First-principles data

Hf3Ni7P4 (space group C2/m) by r²SCAN => Hf 5d partial density of states at the Fermi level per eV per Hf atom 0.42, Ni 3d partial density of states at the Fermi level per eV per Ni atom 0.44, P 3p partial density of states at the Fermi level per eV per P atom 0.16